1. MgCdO₂ (R3̄m): LAK formation energy -2.1 eV/atom
2. Rb₂TiCl₄Br₂ (I4/mmm): AM05 (remark: doubtful: it includes the strain energy of another functional's geometry) formation energy -1.7 eV/atom